Task: estimate the r2SCAN result for TiNi intermetallic in Pnma (remark: doubtful).
Answer: total EPC strength λ 0.285 and mean free path le of conduction electrons at 300 K 5.181 nm

Task: estimate the PBEsol result for the zirconium niobium boride ZrNbB₄ in Pmma (2 + 2 superlattice).
Answer: total EPC strength λ 0.474 and mean free path le of conduction electrons at 300 K 9.165 nm

Task: estimate the PBEsol result for CoNiGeSi in Pmc2₁ (on the lattice of PdNiGeSi).
Answer: total EPC strength λ 0.390 and mean free path le of conduction electrons at 300 K 3.341 nm

Task: estimate the PBEsol result for ZrTaV₄ intermetallic in F-43m (remark: doubtful).
Answer: total EPC strength λ 1.374 and mean free path le of conduction electrons at 300 K 0.892 nm

Q: What does r2SCAN give for the copper gallium germanide CuGaGe in F-43m?
A: The total EPC strength λ is 0.590 and the mean free path le of conduction electrons at 300 K is 9.297 nm.

Q: What does PBEsol give for Ag2Al5 in C2/m (on the lattice of Co2Al5)?
A: The total EPC strength λ is 0.306 and the mean free path le of conduction electrons at 300 K is 16.75 nm.

Task: estimate the r2SCAN result for Ti4Mo3Pt in Pmmm.
Answer: total EPC strength λ 0.751 and mean free path le of conduction electrons at 300 K 3.220 nm

Task: estimate the r2SCAN result for Zr₂MoPd intermetallic in Fm-3m.
Answer: total EPC strength λ 0.124 and mean free path le of conduction electrons at 300 K 16.41 nm

Task: estimate the r2SCAN result for Rh₃Zn intermetallic in Pmmm.
Answer: total EPC strength λ 0.353 and mean free path le of conduction electrons at 300 K 5.172 nm

Task: estimate the r2SCAN result for trigonal BaSi₂ in P-3m1 (-1.6% uniaxial strain along [11-20]).
Answer: total EPC strength λ 0.343 and mean free path le of conduction electrons at 300 K 9.257 nm

Q: What does r2SCAN give for V₃Al intermetallic in Cmmm?
A: The total EPC strength λ is 1.048 and the mean free path le of conduction electrons at 300 K is 1.934 nm.

Q: What does r2SCAN give for Ti₃Ga intermetallic in Pm-3n?
A: The total EPC strength λ is 0.687 and the mean free path le of conduction electrons at 300 K is 1.894 nm.

Task: estimate the r2SCAN result for Ta2ZrMoP4 in Pmm2 (on the lattice of Ta2NbMoP4) (remark: doubtful).
Answer: total EPC strength λ 0.112 and mean free path le of conduction electrons at 300 K 16.85 nm

Task: estimate the r2SCAN result for the hafnium silicide HfSi in Cmcm.
Answer: total EPC strength λ 0.169 and mean free path le of conduction electrons at 300 K 20.44 nm

Task: estimate the r2SCAN result for Ti₃LiAl₂ intermetallic in Cmmm.
Answer: total EPC strength λ 0.401 and mean free path le of conduction electrons at 300 K 3.597 nm

Task: estimate the r2SCAN result for YNiAl₂ intermetallic in Cmcm.
Answer: total EPC strength λ 0.247 and mean free path le of conduction electrons at 300 K 9.630 nm